H-precovered 4H-SiC(0001) surface with bilayer steps, bare only where the reaction needs open sites, reaction NH3(g) → NH2* + H* (dissociative adsorption) at two neighbouring atoms of a step's edge (bare C and bare C), surface cell area 2.62 nm² by HSE06-D3(BJ)//r2SCAN+rVV10 (remark: r2SCAN+rVV10 missed its lab check on barriers; a spin crossing wasn't calculated) => transition-state energy relative to the adsorbed state 0.24 eV, apparent barrier referenced to separated reactants -1.16 eV, reverse activation energy 1.80 eV
the gas-phase dissociation Mn(MeCp)(CO)3 → Mn(CO)3 + MeCp by PBE0-D3(BJ)//ωB97X-D3(BJ) (remark: not checked against measurements; the double hybrid and the other functionals disagree) => bond dissociation energy (BDE) at 0 K 4.40 eV
second transition state in the aqueous cleavage of the Ge-O bond of Ge(OH)3-OGe(OH)3 (a cluster model of GeO2) by NH2OH (by its O), 3 further explicit waters, etchant at 1 mol/L, associative path; at this point: H transfer by ωB97M-V/SMD//B3LYP-D4 => WBI of the Ge–O bond to the leaving group 0.43, intrinsic atomic orbital partial charge on the central germanium atom 1.71 e, net atomic charge of the leaving O from IAO population analysis -0.87 e
P21/c HfO₂ co-doped with 6.25% Y and 3.12% Ti on the cation sublattice, charge-compensated by vacancies on 1.56% of O sites, 0 GPa, Hf₂₉Y₂TiO₆₃ quasirandom supercell, single configuration by r2SCAN+rVV10 (remark: not checked against measurements) => energy referenced to the polar Pca21 structure -40.6 meV per formula unit
reactant complex of the gas-phase abstraction Ru(cymene)(tmm) + H → Ru(cyclo[C(CH(CH3)2)CHCHC(CH2)CHCH])(tmm) + H2, doublet; cymene: p-cymene, tmm: trimethylenemethane by r2SCAN-D4//ωB97X-D3(BJ) (remark: not checked against measurements) => enthalpy change from the free reactants at 298 K -0.1 kJ mol⁻¹
rearranged form of bare monoclinic HfO2(001), after replacing 0.9 O per nm² by S, surface unit cell of 1.05 nm² by r2SCAN+rVV10 (remark: from a provisional projection) => mean ICOHP of the intact Hf–O back bonds before modification, for surface Hf bonded to 1 S of the added atoms -5.12 eV, post-modification mean ICOHP of surviving back bonds to O at surface Hf bonded to 1 added S -5.21 eV
single Au atom on free-standing monolayer 1H-WS₂ with a V_WS3 vacancy complex (one W and three neighbouring S, cut from the upper face) by RPBE on r2SCAN+rVV10 geometries (remark: the same calculation in r2SCAN+rVV10 missed its lab check) => E_sheet + E_free atom − E_sheet+atom at the most stable site 2.14 eV, transition-state energy relative to the isolated atom, for passage through the sheet -1.55 eV, lowest-energy-site energy with respect to an adatom on the pristine monolayer -1.89 eV, transition-state energy of through-layer migration, adatom on the pristine layer as reference -1.29 eV
Bi at the Σ7 (321)[-111] symmetric tilt grain boundary in fcc Al, substituting for Al 2.1 Å from the boundary plane, one solute atom per 1.19 nm² by r²SCAN (remark: this method missed its lab check) => solute segregation energy, referenced to a substitutional site in bulk Al (negative values favour segregation) -0.84 eV
the reaction MoO2Br2(g) + 3 CH3CH2OH(g) → Mo(s) + 3 CH3CHO(g) + 2 HBr(g) + 2 H2O(g) by ωB97M(2) with measured sublimation enthalpies (remark: the same calculation in ωB97M-V missed its lab check) => ΔHr at 298 K 2.22 eV
Hf (P6₃/mmc), vacancy-assisted Cu migration, occupying the Hf lattice site, associated with a missing Hf atom by optB86b-vdW on r2SCAN geometries (remark: not checked against measurements) => in-plane migration barrier, (001) plane 0.71 eV, Em (3D), upper bound 0.86 eV, highest transition-state energy among the impurity hops, referenced to the ground-state impurity–vacancy complex 0.71 eV, solute–vacancy binding energy (positive = attractive) 0.03 eV
the reaction HCN* → CN* + H* on Al-terminated γ-TiAl(110) by harmonic transition-state theory on RPBE//rev-vdW-DF2 => log10 k_fwd (s⁻¹) at 200 °C 3.0, log10 k_fwd (s⁻¹) at 300 °C 4.8, log10 k_fwd (s⁻¹) at 400 °C 6.1, base-10 logarithm of the per-site reverse rate constant in s⁻¹ at 300 °C and unit coverages 5.5, log10 of the reactive sticking coefficient at 300 °C 0.0
InMe3 adsorbed on Si(100)-(2×1), with one NH2 and one H on each dimer, and every NH2 on the same side of the row, molecularly adsorbed at 0.85 per nm² by RPBE-D3//r2SCAN+rVV10 (remark: not checked against measurements) => adsorbate binding energy Eb (more negative = stronger binding) -0.78 eV
HfO₄Zr (Cmmm), Nᵢ by HSE (remark: a lower state may be missing; a further charge may be stable; this method missed its lab check) => maximum stable charge state, q_max 3 e, lowest stable charge state -3 e
formation of W(CH₃O)(OH)F₄ from WOF₄ and CH₃OH via gas-phase addition by ωB97X-D3(BJ) (ωB97X-V for some structures) => molar activation entropy from infinitely separated reactants along the singlet reaction path at 1 bar and 298 K -158.2 J/(mol K), zero-point vibrational energy contribution to the enthalpy of activation from separated reactants along the singlet path -5.1 kJ mol⁻¹
SiO₂(101) (α-cristobalite, 4.9 NH₂/nm²), band of the Si-N stretch of NH2 bonded to Si (mixed with the motion of the slab's own bonds; one mode per cell) at the reacting site after the step N-H* + Hf(NEtMe)4 → N-Hf(NEtMe)3* + HNEtMe, 1.6 nm² supercell by rev-vdW-DF2 (remark: such values missed their lab check in r2SCAN+rVV10; one of several forms of this termination; the product may have lower forms) => vibrational frequency in the harmonic approximation 900 cm-1
amorphous InZnO_x (In/Zn = 1/1), O atom (bonded to 2 In and 2 Zn at 1.96 to 2.25 Å), sample 3, generated by quenching, no defect introduced by LAK on r2SCAN geometries (remark: such values missed their lab check; a learned potential made the glass) => ¹⁷O QCC (C_Q) 3.55 MHz
adsorbed CH₂CCHC(CH₂)OH on Sc–Si-terminated ScSi(010) (lattice constants ordered c < a < b) by r2SCAN+rVV10//rev-vdW-DF2 (remark: the same calculation in rev-vdW-DF2 missed its lab check) => adsorption energy ΔE_ads (exothermic negative) -3.21 eV, ΔEf (vs. CH₄(g), H₂O(g), H₂(g)) 5.41 eV
transition state for the gas-phase ligand-exchange reaction GeCl₄ + BH₃ → GeHCl₃ + BH₂Cl, S = 0 pathway by ωB97X-D3(BJ) => imaginary frequency magnitude 117 cm-1, length of the additional Ge-B bond between the two reactants 2.42 Å, Mayer bond order for the additional inter-reactant Ge-B bond 0.21, Hirshfeld group charge Q of the atoms originating from the first reactant 0.13 e
bare GaN(10-10), etch step *GaCl + HCl(g) → *GaCl-Cl + H (on 1 N) (HCl splitting its H-Cl bond; once the site has reacted with 1 HCl), 0.99 nm² cell by RPBE//r2SCAN+rVV10 (remark: not checked against measurements) => E_ads of the reactant (negative if bound) -0.21 eV
LiRhSn₄ (I4/mcm), crystal structure from r2SCAN by LAK => ⟨vF⟩ 7.85 ×10⁵ m/s
loss of one F atom from adsorbed AlF₂I to the Al/Ir-terminated IrAl(110) surface, leaving AlFI* and F* by harmonic transition-state theory on rev-vdW-DF2 (remark: this method missed its lab check on barriers) => base-10 logarithm of the per-site reverse rate constant in s⁻¹ at 300 °C and unit coverages 10.1, log10 of the reactive sticking coefficient at 300 °C 0.0
phosphosilicate glass (PSG) with P:Si = 1:8 (Si₃₂P₄O₇₄ model), reaction P-O + H2 → P-H + H-O of one molecule with one P-O bond, one site selected for a low-lying product, d(P–O) = 1.58 Å, ∠P–O–Si = 147°, attacked P with 4 O neighbors, leaving O with 1 P and 1 Si by r2SCAN+rVV10 (remark: this method missed its lab check on reaction energies; the glass is a bond-switching model) => E(product) − E(empty glass) − E(free molecule) -0.14 eV
reaction SiH2I2* → SiHI2* + H* on Si-terminated ZrSi2(021) (axes c < a < b) by optB88-vdW//rev-vdW-DF2 (remark: not checked against measurements) => ΔEr (each adsorbed species calculated separately) -1.19 eV
transition state of the gas-phase reaction HfCp2Cl2 + Si(NH2)3 → HfCp2Cl + SiCl(NH2)3, doublet path; second reactant: a molecular model of a K centre, which is a threefold Si with an unpaired electron; surface modeled: silicon nitride by ωB97X-D3(BJ) => breaking Hf–Cl bond length 2.41 Å, Mayer bond order of the breaking Hf–Cl bond 0.91, length of the forming Si–Cl bond 2.82 Å, MBO(Si···Cl) for the bond being formed 0.24
gas-phase dissociative electron attachment e⁻ + SiH3(SiMe3) → SiH2(SiMe3)⁻ + H by r2SCAN-D4//ωB97X-D3(BJ) (remark: not checked against measurements) => thermodynamic threshold (T = 0 K) 2.12 eV
antiparallel (AP) bilayer with PtSe₂ above SnS₂ in the sliding transition from initial AbC AcB to final AbC BaC stacking, registry given bottom first, anions in caps, strained to a shared lattice constant a by LDA (remark: not checked against measurements; rough, as the gap is nearly or fully closed) => change in the electrostatic potential step (top vacuum minus bottom vacuum) -300.1 mV, switchable 2D polarization (half the absolute change in out-of-plane dipole moment per unit area) 1.328 pC/m, sliding barrier (out of AbC AcB stacking) 29.96 meV per unit cell, sliding barrier per area (out of AbC AcB stacking) 2.598 meV/Å², sliding barrier (out of AbC BaC stacking) 14.70 meV per unit cell, peak interlayer shear stress (out of AbC AcB stacking) 518 MPa
silicon–nickel neutral-atom pair in isolation, lowest state found, E(AB) − E(A) − E(B) by scalar-relativistic PBE0 (remark: not checked against measurements) => energy relative to the separated atoms at R = 0.5 Å 766.5 eV, energy relative to the separated atoms at R = 0.6 Å 442.0 eV, energy relative to the separated atoms at R = 0.7 Å 261.5 eV, energy relative to the separated atoms at R = 0.8 Å 150.2 eV, energy relative to the separated atoms at R = 0.9 Å 86.65 eV, energy relative to the separated atoms at R = 1 Å 51.22 eV
Ru(0001) (clean surface), reaction [C4H9S]* + Hf(MeCp)2Me(OMe) → Me* + [C4H9S]Hf(MeCp)2(OMe) (Hf(MeCp)2Me(OMe) = methoxo(methyl)bis(methylcyclopentadienyl)hafnium) at a full inhibitor layer of butanethiol (bound by BuSH → C4H9S* + ½ H2; 5.7 per nm²), less one molecule per cell,, 1.57 nm² surface unit cell by optB88-vdW//r2SCAN+rVV10 (remark: not checked against measurements; from a constrained structure, not a true saddle) => transition-state energy referenced to the reactants at infinite separation 3.01 eV, ΔE‡ (from the adsorbed state) 4.02 eV
additional Mo atom in organosilicate glass (SiCOH) with a 25% fraction of CH₂ bridging groups, mean over the most stable site of each cell by DD-PBE0 on r2SCAN geometries (remark: not checked against measurements; the glass is a bond-switching model; this method may prefer other sites) => donor level (+/0) above Ev 5.08 eV
amorphous Si₃N₄ with 4.3×10¹⁴ cm⁻² NH₂ and 4.3×10¹⁴ cm⁻² NH, reaction RuO4 → RuO4* (in which the surface's Si-N bond parts) at a full inhibitor layer of CF3COOH (bound by CF3COOH + NH2* → C2O2F3* + NH3; 3.4 per nm²), less one molecule per cell,, 1.16 nm² surface unit cell by optB88-vdW//r2SCAN+rVV10 (remark: not checked against measurements; a lower path may exist; a structure isn't fully relaxed; from a constrained structure, not a true saddle; its edge-sharing tetrahedra may be unusually reactive; one patch of a glass that a learned potential made; the slab has a lower form) => transition-state energy referenced to the reactants at infinite separation 4.08 eV, ΔE‡ (from the adsorbed state) 4.72 eV, ΔETS = ETS(with inhibitor) − ETS(without inhibitor), best site on each surface 3.89 eV
Pca2₁ ZrO₂ with 12.5% Y on cation sites, compensated by vacancies on 3.12% of O sites, ε_biax = +2%, (001) film, one Zr₂₈Y₄O₆₂ SQS, monodomain, axes: 1 long, 3 along P (P = 0 in fluorite) by LDA (remark: not checked against measurements; a more distorted form of the stress-free polar phase is lower) => d33,eff of a clamped film along the film normal -5.23 pm/V
gaseous AgCl(C2H4)⁻, doublet, anion of: chloro(ethylene)silver by ωB97X-D3(BJ) => interatomic distance d(Ag-Cl) 2.381 Å, shortest centre–ligand Ag–C bond distance 2.151 Å, longest Ag–C distance from the central atom to a ligand 2.853 Å, C2H4-Ag-Cl angle 160 degrees